Calculated properties

GGA-PBEsol predicts that HfVO4 [Pc] (spins alternating (001) planes) has a magnetization M of 0.00 Bohr magnetons per atom.
GGA-PBEsol gives PtCo<sub>2</sub>Fe [Cm, monoclinic] (+1.5% uniaxial strain along [001]) a magnetization M of 1.65 Bohr magnetons per atom.
GGA-PBEsol gives ZnNi<sub>4</sub> [R-3m, rhombohedral] (-2.4% uniaxial strain along [0001]) a magnetization M of 0.31 Bohr magnetons per atom.
PBE+U gives MnSr<sub>2</sub>Si<sub>2</sub>O<sub>7</sub> [P-42<sub>1</sub>m, tetragonal] a magnetization M of 0.00 Bohr magnetons per atom.
r²SCAN gives SnVSe<sub>2</sub>S<sub>2</sub> [P3m1, trigonal] a magnetization M of 0.17 Bohr magnetons per atom.
GGA-PBEsol gives Co [Fm-3m] a magnetization M of 1.63 Bohr magnetons per atom. Experimentally, it has a saturation moment per atom of 1.7 μB (close-packed cubic).
PBEsol+SOC predicts that PdNi [Pm-3m, cubic] (at 1.5 GPa) has a magnetization M of 0.45 Bohr magnetons per atom.
r²SCAN gives FeMgNa<sub>2</sub>F<sub>7</sub> [Imma, orthorhombic] a magnetization M of 0.46 Bohr magnetons per atom.